First-principles data

When ordered Cs0.5Rb1.5Se [Pmc2_1] (at 300 K) is calculated with r2SCAN+rVV10, the lattice thermal conductivity within one 100 nm grain (a) is 0.42 W/(m K), the lattice thermal conductivity within one 100 nm grain (b) is 0.48 W/(m K) and the lattice thermal conductivity within one 100 nm grain (c) is 0.39 W/(m K).

When BiMnSbO6 [P-31c] is calculated with r2SCAN+U and PBEsol+U, the highest polar longitudinal frequency is 669 cm-1.

When kagome FeSn (at 300 K) is calculated with r2SCAN meta-GGA (remark: metallic, and in good metals electrons carry most of the heat; the lattice part leaves out scattering by electrons, so may be too high), the electronic thermal conductivity by Wiedemann Franz at 300 K (PBEsol) is 24 W/(m K), the lattice thermal conductivity is 6.1 W/(m K), the isotopically pure lattice thermal conductivity is 6.3 W/(m K), the lattice thermal conductivity in 100 nm grains is 4.3 W/(m K), the lattice thermal diffusivity is 2.9 mm²/s, the isochoric heat capacity is 2.14 MJ/(m³ K) and the heat capacity weighted anharmonic linewidth percent of frequency is 1.4.

When LiYMo3O8 [P3m1] is calculated with r2SCAN+U and HSE06, the largest longitudinal e is 0.23 C/m², the largest longitudinal d is 2.8 pC/N, the largest shear d is 5.9 pC/N, the size of hydrostatic d is 0.9 pC/N, the largest longitudinal g is 17.1 mV m/N and the largest thickness coupling k2 is 0.3 %.